Relaxed structures from a DFT study of the reaction AsH2C(CH3)3(g) + CH3* → AsHC(CH3)3* + CH4(g) (exchange with a surface group; the molecule's H atom bonds to the surface group's C atom, and the rest of the molecule stays on the surface) at a surface In atom at the trench's edge on otherwise clean InAs(001)-β2(2×4)

They can include metastable forms and reference structures, such as a clean host or a free molecule. Learned potentials proposed many of the starting structures, and made any amorphous part.

A slab (As56CH28In44), relaxed in r2SCAN+rVV10 with the first 56 atoms held:
129
Lattice="17.2042 0 0 0 17.2042 0 0 0 27.5" pbc="T T F"
H 0.987 0 6
H 3.314 0 6
H 7.615 0 6
H 9.589 0 6
H 11.916 0 6
H 16.217 0 6
H 3.314 4.301 6
H 5.288 4.301 6
H 7.615 4.301 6
H 11.916 4.301 6
H 13.89 4.301 6
H 16.217 4.301 6
H 0.987 8.602 6
H 3.314 8.602 6
H 7.615 8.602 6
H 9.589 8.602 6
H 11.916 8.602 6
H 16.217 8.602 6
H 3.314 12.903 6
H 5.288 12.903 6
H 7.615 12.903 6
H 11.916 12.903 6
H 13.89 12.903 6
H 16.217 12.903 6
As 2.15 0 6.994
As 6.452 0 6.994
As 10.753 0 6.994
As 15.054 0 6.994
As 2.15 4.301 6.994
As 6.452 4.301 6.994
As 10.753 4.301 6.994
As 15.054 4.301 6.994
As 2.15 8.602 6.994
As 6.452 8.602 6.994
As 10.753 8.602 6.994
As 15.054 8.602 6.994
As 2.15 12.903 6.994
As 6.452 12.903 6.994
As 10.753 12.903 6.994
As 15.054 12.903 6.994
In 2.15 2.15 8.514
In 6.452 2.15 8.514
In 10.753 2.15 8.514
In 15.054 2.15 8.514
In 2.15 6.452 8.514
In 6.452 6.452 8.514
In 10.753 6.452 8.514
In 15.054 6.452 8.514
In 2.15 10.753 8.514
In 6.452 10.753 8.514
In 10.753 10.753 8.514
In 15.054 10.753 8.514
In 2.15 15.054 8.514
In 6.452 15.054 8.514
In 10.753 15.054 8.514
In 15.054 15.054 8.514
As 12.897 2.109 9.967
As 4.323 2.174 10.025
As 0.049 2.253 9.964
As 8.62 2.27 10.027
As 8.619 6.339 10.016
As 4.325 6.423 10.029
As 12.898 10.718 9.963
As 4.323 10.79 10.024
As 8.623 10.826 10.033
As 0.049 10.855 9.964
As 8.62 14.948 10.023
As 4.326 15.028 10.03
As 12.971 6.441 10.143
As 17.192 6.414 10.128
As 12.972 15.047 10.134
As 17.192 15.019 10.13
In 8.701 0.008 11.349
In 4.371 8.61 11.45
In 8.731 8.564 11.381
In 4.38 0.001 11.468
In 16.973 0.127 11.474
In 16.954 8.725 11.467
In 13.331 0.075 11.554
In 13.111 4.163 11.623
In 4.418 4.294 11.626
In 13.284 8.691 11.565
In 13.173 12.785 11.59
In 4.431 12.908 11.635
In 17.113 4.228 11.695
In 8.705 4.323 11.722
In 17.13 12.831 11.696
In 8.68 12.889 11.692
As 2.092 0.012 12.844
As 6.571 0.002 12.846
As 10.946 8.548 12.83
As 2.082 8.622 12.831
As 6.564 8.624 12.83
As 10.949 17.187 12.789
As 2.238 4.293 13.202
As 10.873 4.307 13.225
As 2.249 12.91 13.205
As 10.891 12.904 13.207
As 15.172 0.916 13.263
As 15.107 3.419 13.251
As 6.531 4.272 13.303
As 15.161 9.511 13.257
As 15.118 12.014 13.253
As 6.539 12.911 13.321
In 2.9 1.989 14.339
In 10.242 1.984 14.298
In 2.843 6.619 14.309
In 2.883 10.599 14.328
In 10.253 10.587 14.282
In 2.898 15.225 14.321
In 10.192 15.214 14.308
In 6.394 6.661 14.55
In 11.001 6.61 14.635
In 6.531 10.524 14.639
In 6.565 1.893 14.667
In 6.557 15.304 14.654
H 13.629 6.541 15.331
As 8.681 7.455 15.769
C 12.727 6.583 15.943
As 8.679 1.244 16.234
As 4.42 7.359 16.234
As 4.454 9.843 16.241
As 8.661 9.893 16.213
As 4.462 15.96 16.243
As 8.654 15.965 16.248
As 4.469 1.239 16.254
H 12.687 5.705 16.587
H 12.746 7.485 16.552
H 8.64 7.025 17.219

A slab (As57C5H39In44), relaxed in r2SCAN+rVV10 with the first 56 atoms held:
145
Lattice="17.2042 0 0 0 17.2042 0 0 0 27.5" pbc="T T F"
H 0.987 0 6
H 3.314 0 6
H 7.615 0 6
H 9.589 0 6
H 11.916 0 6
H 16.217 0 6
H 3.314 4.301 6
H 5.288 4.301 6
H 7.615 4.301 6
H 11.916 4.301 6
H 13.89 4.301 6
H 16.217 4.301 6
H 0.987 8.602 6
H 3.314 8.602 6
H 7.615 8.602 6
H 9.589 8.602 6
H 11.916 8.602 6
H 16.217 8.602 6
H 3.314 12.903 6
H 5.288 12.903 6
H 7.615 12.903 6
H 11.916 12.903 6
H 13.89 12.903 6
H 16.217 12.903 6
As 2.15 0 6.994
As 6.452 0 6.994
As 10.753 0 6.994
As 15.054 0 6.994
As 2.15 4.301 6.994
As 6.452 4.301 6.994
As 10.753 4.301 6.994
As 15.054 4.301 6.994
As 2.15 8.602 6.994
As 6.452 8.602 6.994
As 10.753 8.602 6.994
As 15.054 8.602 6.994
As 2.15 12.903 6.994
As 6.452 12.903 6.994
As 10.753 12.903 6.994
As 15.054 12.903 6.994
In 2.15 2.15 8.514
In 6.452 2.15 8.514
In 10.753 2.15 8.514
In 15.054 2.15 8.514
In 2.15 6.452 8.514
In 6.452 6.452 8.514
In 10.753 6.452 8.514
In 15.054 6.452 8.514
In 2.15 10.753 8.514
In 6.452 10.753 8.514
In 10.753 10.753 8.514
In 15.054 10.753 8.514
In 2.15 15.054 8.514
In 6.452 15.054 8.514
In 10.753 15.054 8.514
In 15.054 15.054 8.514
As 12.898 2.11 9.971
As 4.323 2.172 10.025
As 0.05 2.253 9.959
As 8.618 2.271 10.023
As 8.618 6.328 10.018
As 4.324 6.42 10.029
As 12.899 10.719 9.963
As 4.323 10.788 10.023
As 8.623 10.826 10.033
As 0.048 10.858 9.965
As 4.325 15.026 10.029
As 8.62 14.962 10.028
As 12.972 6.443 10.143
As 17.193 6.424 10.125
As 12.973 15.05 10.133
As 17.192 15.016 10.129
In 8.71 0.024 11.365
In 4.375 8.607 11.448
In 8.733 8.558 11.373
In 16.984 0.124 11.463
In 16.955 8.732 11.472
In 4.387 17.202 11.468
In 13.302 0.073 11.565
In 13.083 4.169 11.63
In 4.426 4.291 11.627
In 13.287 8.694 11.566
In 13.169 12.788 11.587
In 4.433 12.905 11.634
In 17.136 4.236 11.678
In 8.704 4.309 11.729
In 17.129 12.831 11.698
In 8.679 12.895 11.685
As 2.092 0.007 12.84
As 10.938 0 12.807
As 10.949 8.545 12.826
As 2.084 8.62 12.83
As 6.568 8.619 12.827
As 6.57 17.201 12.851
As 15.181 0.929 13.238
As 15.123 3.435 13.218
As 2.241 4.292 13.199
As 10.854 4.288 13.227
As 2.249 12.905 13.204
As 10.889 12.902 13.204
As 6.53 4.26 13.31
As 15.16 9.519 13.262
As 15.114 12.024 13.255
As 6.54 12.909 13.321
In 2.889 1.985 14.337
In 2.847 6.617 14.305
In 2.887 10.595 14.326
In 10.254 10.583 14.275
In 2.894 15.219 14.317
In 10.172 15.211 14.294
In 10.442 1.967 14.466
In 6.402 6.653 14.544
In 11.009 6.589 14.609
In 6.535 10.519 14.634
In 6.558 1.881 14.679
In 6.55 15.3 14.661
H 13.538 5.988 15.42
H 13.99 2.537 15.61
H 13.913 16.524 15.557
As 8.694 7.447 15.759
C 12.737 6.533 15.923
H 12.225 16.236 16.03
H 13.073 7.545 16.145
As 8.64 1.244 16.24
As 12.681 2.03 16.16
As 4.427 7.354 16.229
As 4.459 9.838 16.238
As 8.666 9.884 16.207
As 4.446 15.957 16.245
As 4.442 1.237 16.255
As 8.648 15.963 16.252
C 13.233 16.436 16.407
H 12.48 6.023 16.851
H 15.37 0.835 17.033
H 13.538 15.572 17.005
H 12.507 3.072 17.237
H 8.652 7.016 17.208
C 13.24 0.478 17.287
C 14.636 0.746 17.836
H 11.204 0.188 18.018
C 12.213 0.344 18.407
H 14.666 1.657 18.437
H 14.935 17.115 18.478
H 12.468 16.681 19.024
H 12.2 1.223 19.055

A slab (As57C5H39In44), relaxed in r2SCAN+rVV10 with the first 56 atoms held:
145
Lattice="17.2042 0 0 0 17.2042 0 0 0 27.5" pbc="T T F"
H 0.987 0 6
H 3.314 0 6
H 7.615 0 6
H 9.589 0 6
H 11.916 0 6
H 16.217 0 6
H 3.314 4.301 6
H 5.288 4.301 6
H 7.615 4.301 6
H 11.916 4.301 6
H 13.89 4.301 6
H 16.217 4.301 6
H 0.987 8.602 6
H 3.314 8.602 6
H 7.615 8.602 6
H 9.589 8.602 6
H 11.916 8.602 6
H 16.217 8.602 6
H 3.314 12.903 6
H 5.288 12.903 6
H 7.615 12.903 6
H 11.916 12.903 6
H 13.89 12.903 6
H 16.217 12.903 6
As 2.15 0 6.994
As 6.452 0 6.994
As 10.753 0 6.994
As 15.054 0 6.994
As 2.15 4.301 6.994
As 6.452 4.301 6.994
As 10.753 4.301 6.994
As 15.054 4.301 6.994
As 2.15 8.602 6.994
As 6.452 8.602 6.994
As 10.753 8.602 6.994
As 15.054 8.602 6.994
As 2.15 12.903 6.994
As 6.452 12.903 6.994
As 10.753 12.903 6.994
As 15.054 12.903 6.994
In 2.15 2.15 8.514
In 6.452 2.15 8.514
In 10.753 2.15 8.514
In 15.054 2.15 8.514
In 2.15 6.452 8.514
In 6.452 6.452 8.514
In 10.753 6.452 8.514
In 15.054 6.452 8.514
In 2.15 10.753 8.514
In 6.452 10.753 8.514
In 10.753 10.753 8.514
In 15.054 10.753 8.514
In 2.15 15.054 8.514
In 6.452 15.054 8.514
In 10.753 15.054 8.514
In 15.054 15.054 8.514
As 12.898 2.112 9.973
As 4.323 2.171 10.025
As 0.049 2.261 9.96
As 8.622 2.282 10.029
As 8.619 6.324 10.02
As 4.324 6.423 10.029
As 12.899 10.721 9.961
As 0.048 10.85 9.965
As 4.323 10.786 10.024
As 8.62 10.839 10.027
As 4.325 15.025 10.028
As 8.62 14.966 10.026
As 12.973 6.436 10.146
As 17.19 6.411 10.132
As 12.971 15.045 10.13
As 17.194 15.004 10.122
In 8.708 0.028 11.36
In 16.994 0.117 11.439
In 8.715 8.567 11.352
In 4.369 8.607 11.452
In 16.951 8.722 11.469
In 4.387 17.2 11.467
In 13.301 0.067 11.558
In 13.099 4.164 11.642
In 4.426 4.293 11.624
In 13.281 8.693 11.56
In 13.168 12.786 11.589
In 4.432 12.904 11.633
In 17.119 4.226 11.702
In 8.725 4.316 11.749
In 17.129 12.823 11.698
In 8.679 12.903 11.687
As 2.093 0.005 12.833
As 10.935 0.009 12.803
As 2.078 8.618 12.835
As 6.564 8.622 12.827
As 10.927 8.565 12.792
As 6.57 17.201 12.848
As 15.195 0.89 13.222
As 2.242 4.292 13.2
As 2.249 12.903 13.203
As 10.887 12.917 13.207
As 15.113 3.396 13.252
As 6.532 4.265 13.306
As 10.882 4.302 13.262
As 15.156 9.513 13.257
As 15.114 12.016 13.254
As 6.538 12.911 13.321
In 2.883 1.983 14.334
In 2.852 6.617 14.307
In 2.888 10.594 14.327
In 10.249 10.593 14.261
In 2.893 15.22 14.314
In 10.176 15.228 14.303
In 10.435 1.974 14.471
In 6.409 6.655 14.543
In 11.029 6.636 14.597
In 6.537 10.522 14.634
In 6.544 1.886 14.668
In 6.552 15.302 14.66
H 13.557 6.117 15.509
H 13.219 7.858 15.633
H 14.034 1.428 15.656
C 12.818 6.86 15.813
As 8.706 7.453 15.755
As 8.618 1.257 16.234
As 12.62 1.483 16.18
As 4.435 7.356 16.229
As 4.462 9.84 16.238
As 8.672 9.89 16.202
As 4.446 15.957 16.242
As 4.437 1.237 16.251
As 8.646 15.977 16.255
H 12.531 0.047 16.639
H 12.596 6.742 16.873
H 13.968 4.031 16.952
H 12.226 4.3 17.087
H 8.668 7.022 17.205
C 13.097 3.876 17.592
C 12.889 2.404 17.925
H 15.016 1.949 18.019
H 10.745 2.608 18.273
H 13.255 4.441 18.516
C 14.113 1.817 18.616
H 13.989 0.753 18.826
C 11.632 2.204 18.763
H 11.446 1.149 18.976
H 14.264 2.33 19.572
H 11.755 2.722 19.72

A slab (As57C4H35In44), relaxed in r2SCAN+rVV10 with the first 56 atoms held:
140
Lattice="17.2042 0 0 0 17.2042 0 0 0 27.5" pbc="T T F"
H 0.987 0 6
H 3.314 0 6
H 7.615 0 6
H 9.589 0 6
H 11.916 0 6
H 16.217 0 6
H 3.314 4.301 6
H 5.288 4.301 6
H 7.615 4.301 6
H 11.916 4.301 6
H 13.89 4.301 6
H 16.217 4.301 6
H 0.987 8.602 6
H 3.314 8.602 6
H 7.615 8.602 6
H 9.589 8.602 6
H 11.916 8.602 6
H 16.217 8.602 6
H 3.314 12.903 6
H 5.288 12.903 6
H 7.615 12.903 6
H 11.916 12.903 6
H 13.89 12.903 6
H 16.217 12.903 6
As 2.15 0 6.994
As 6.452 0 6.994
As 10.753 0 6.994
As 15.054 0 6.994
As 2.15 4.301 6.994
As 6.452 4.301 6.994
As 10.753 4.301 6.994
As 15.054 4.301 6.994
As 2.15 8.602 6.994
As 6.452 8.602 6.994
As 10.753 8.602 6.994
As 15.054 8.602 6.994
As 2.15 12.903 6.994
As 6.452 12.903 6.994
As 10.753 12.903 6.994
As 15.054 12.903 6.994
In 2.15 2.15 8.514
In 6.452 2.15 8.514
In 10.753 2.15 8.514
In 15.054 2.15 8.514
In 2.15 6.452 8.514
In 6.452 6.452 8.514
In 10.753 6.452 8.514
In 15.054 6.452 8.514
In 2.15 10.753 8.514
In 6.452 10.753 8.514
In 10.753 10.753 8.514
In 15.054 10.753 8.514
In 2.15 15.054 8.514
In 6.452 15.054 8.514
In 10.753 15.054 8.514
In 15.054 15.054 8.514
As 12.895 2.089 9.978
As 0.05 2.248 9.953
As 4.324 2.166 10.023
As 8.618 2.248 10.023
As 8.622 6.318 10.03
As 4.326 6.412 10.031
As 12.899 10.724 9.961
As 4.324 10.782 10.023
As 0.048 10.862 9.961
As 8.62 10.869 10.026
As 4.325 15.023 10.026
As 8.624 15.001 10.041
As 12.968 6.428 10.138
As 17.194 6.419 10.122
As 17.191 15.018 10.124
As 12.97 15.063 10.141
In 8.691 8.589 11.317
In 8.743 0.041 11.443
In 4.375 8.6 11.445
In 16.958 0.124 11.463
In 13.364 8.677 11.514
In 16.973 8.73 11.458
In 4.386 17.197 11.471
In 13.255 0.071 11.627
In 13.115 4.157 11.623
In 4.419 4.28 11.629
In 13.169 12.797 11.584
In 4.424 12.903 11.629
In 17.116 4.227 11.672
In 8.702 4.267 11.73
In 17.127 12.837 11.692
In 8.676 12.935 11.695
As 10.968 8.678 12.743
As 2.083 0.009 12.818
As 2.085 8.625 12.826
As 6.57 8.597 12.837
As 10.93 0.106 12.926
As 6.56 17.183 12.86
As 15.126 3.429 13.235
As 2.228 4.277 13.187
As 15.114 12.02 13.246
As 2.241 12.911 13.197
As 10.891 12.94 13.206
As 15.181 0.918 13.256
As 10.872 4.125 13.254
As 6.528 4.218 13.315
As 15.174 9.519 13.251
As 6.526 12.904 13.318
In 10.494 6.535 14.091
In 2.863 1.972 14.345
In 2.804 6.603 14.294
In 2.874 10.607 14.321
In 10.234 10.646 14.289
In 2.868 15.233 14.316
In 10.17 15.251 14.328
In 6.31 6.604 14.519
In 6.516 10.519 14.623
In 6.565 1.833 14.718
In 6.515 15.286 14.68
In 10.683 1.879 14.922
H 13.71 2.216 15.355
H 13.38 16.763 15.618
As 8.615 7.471 15.744
As 4.385 7.351 16.224
As 4.447 9.832 16.231
As 8.656 9.888 16.21
As 4.407 1.233 16.264
As 8.556 1.154 16.339
As 8.589 15.881 16.286
As 4.405 15.953 16.256
H 11.743 16.627 16.306
As 12.714 2.487 16.472
C 12.808 16.717 16.548
H 15.185 0.777 16.995
H 8.862 6.941 17.136
H 13.095 15.803 17.085
C 13.052 0.734 17.427
C 14.516 0.769 17.859
H 11.079 0.699 18.351
H 14.735 1.648 18.469
H 14.747 17.084 18.458
C 12.133 0.698 18.643
H 12.317 16.992 19.223
H 12.304 1.554 19.299
